Simulation summary

Compound & Symmetry & Case & Functional & Remark & Theoretical smallest direct gap [eV] \\
\hline
Ruddlesden–Popper Sr$_{4}$Ti$_{3}$O$_{10}$ & - & - & DFT (r2SCAN) & - & 2.629 \\
barium chromium oxide (BaCr$_{2}$O$_{5}$) & Pmmn, #59 & uniaxially strained by +1.5% along [001] & HISS & - & 3.890 \\
In$_{2}$Ga$_{5}$P$_{6}$Sb & R3m, #160 & (0001) biaxial strain, ε = +2.25% & evGW0@r2SCAN & - & 0.871 \\
Yb6O6SeS2 & P-31m & - & DFT (PBEsol) & 4f levels left out & 2.645 \\